Computed values

## Sc2AlGaO6 in R3
PBEsol0 results
remark: doubtful: it includes the strain energy of another functional's geometry
mixing enthalpy with respect to R3c ScAlO3 and R3c ScGaO3: 4.243 meV/atom